Within r2SCAN+rVV10, ThCs2Br4Cl2 (space group C2/m, no. 12) is found to have an energy separation between the two highest valence bands of 0.09 eV. In4As3P (space group Pmm2) was studied in r2SCAN+rVV10, where its energy separation between the two highest valence bands equals 0.00 eV.